Calculated properties

Zr2Nb2Pd (I4/mmm), (101) surface, 9.8 Å film by BEEF-vdW => average DOS within approximately ±0.2 eV of the Fermi level 1.110 states/eV per atom
SrAgIn (P-62m), (10-10) surface, 13.5 Å film by HSE06 => average DOS within approximately ±0.2 eV of the Fermi level 0.511 states/eV per atom
SnGe8C (R3m), (11-20) facet, film thickness 5.9 Å by SOGGA => average DOS within approximately ±0.2 eV of the Fermi level 0.261 states/eV per atom
VHfS2Se2 (Pm) by LDA => average DOS within approximately ±0.2 eV of the Fermi level 0.539 states/eV per atom, spin polarization near EF 78.60 %, max. atomic spin moment ms 1.019 Bohr magnetons
Cu2RuY8 (C2/m), (100) facet, film thickness 8.1 Å by r2SCAN+D3(BJ)-ATM => average DOS within approximately ±0.2 eV of the Fermi level 0.934 states/eV per atom
AlNi3Ta2 (P6_3/mmc), (10-10) facet, film thickness 12.6 Å by r2SCAN => average DOS within approximately ±0.2 eV of the Fermi level 1.226 states/eV per atom
SnHf8 (I4/mmm), (101) facet, film thickness 7.8 Å by LDA => average DOS within approximately ±0.2 eV of the Fermi level 1.337 states/eV per atom
InCo2Y (Pmma), (001) facet, film thickness 21.2 Å by PBEsol => average DOS within approximately ±0.2 eV of the Fermi level 1.336 states/eV per atom, spin polarization near EF -50.55 %, max. atomic spin moment ms 1.352 Bohr magnetons
MoRu (C2), (100) surface, 14.0 Å film by PBEsol => average DOS within approximately ±0.2 eV of the Fermi level 1.045 states/eV per atom
Sn2Ni4Ca (I4/mcm), (101) facet, film thickness 5.4 Å by PBEsol => average DOS within approximately ±0.2 eV of the Fermi level 0.823 states/eV per atom
ZrIrCu (Cmcm), (100) surface, 8.4 Å film by vdW-DF3-opt1 => average DOS within approximately ±0.2 eV of the Fermi level 0.663 states/eV per atom
Pt3Sc2Mg2 (R-3m), (11-20) facet, film thickness 9.1 Å by HISS => average DOS within approximately ±0.2 eV of the Fermi level 0.434 states/eV per atom
LaBa4O5 (I4), (100) facet, film thickness 8.5 Å by PBEsol => average DOS within approximately ±0.2 eV of the Fermi level 0.263 states/eV per atom
USbS (P4/nmm) by HSE06 => average DOS within approximately ±0.2 eV of the Fermi level 0.262 states/eV per atom, spin polarization near EF 69.68 %, max. atomic spin moment ms 2.468 Bohr magnetons
Pd4Au3Al (I4/mmm) by BEEF-vdW => average DOS within approximately ±0.2 eV of the Fermi level 0.203 states/eV per atom
tetragonal molybdenum dioxide, (101) facet, film thickness 5.2 Å by PBEsol => average DOS within approximately ±0.2 eV of the Fermi level 0.421 states/eV per atom, max. atomic spin moment ms 0.000 Bohr magnetons